1. NC(O)O/Cu(111): rev-vdW-DF2 (remark: this method missed its lab check) formation energy referenced to gas-phase NH3, CH4, H2O and H2 3.71 eV